{"compound": "Ti₃RuCoCu", "space_group": "P4mm, No. 99", "system": "vanadium replacing Ti (next to 4 Co, 4 Ru and 6 Ti), substituted fraction x = 1/12", "method": "r²SCAN", "remark": "doubtful: it includes the strain energy of another functional's geometry", "substitution energy [eV]": -0.09}
{"compound": "CrB-type ScSi", "space_group": "Cmcm", "system": "Be substituting for Si, 1 in 14", "method": "MS1", "remark": "doubtful: it includes the strain energy of another functional's geometry", "substitution energy [eV]": 0.89}